1. non-crystalline SiO₂ carrying 4.1 OH per nm² of surface, C atom (in C6H16NSi; bonded to 2 H, N and C; one of 2 alike) of the adsorbed product of the step O-H* + SiMe3(NEt2) → O-SiMe2(NEt2)* + CH4, coverage 0.69 per nm²: HSE06 ΔSCF on r2SCAN+rVV10 geometries (remark: not checked against measurements; one small patch, and a learned potential made the glass; the surface is metastable, as it has a lower form; the product may have lower forms) core-level C 1s binding-energy shift (relative to C bonded to 2 H, N and C in gaseous SiMe3(NEt2)) -0.04 eV